Simulation summary

an orthorhombic platinum silicide(010) slab (Pnma) (slab thickness = 5.4 Å) was studied in optB88-vdW (remark: doubtful: it includes the strain energy of another functional's geometry), where its surface formation energy equals 1.59 J m⁻².

Within PBEsol, a L12 SnMg₃(111) slab (slab thickness = 5.1 Å) (remark: doubtful: the k-mesh, or the interpolation on it, may be too coarse) is found to have a surface formation energy of 0.67 J m⁻².

Within r2SCAN, the (110) surface of PbSnO3 (Cmcm) (6.2 Å film) is found to have a surface formation energy of 0.86 J m⁻².

a C1b PtMnSb(110) slab (slab thickness = 8.7 Å) was studied in PBE (remark: doubtful: it includes the strain energy of another functional's geometry), where its surface formation energy equals 0.98 J m⁻².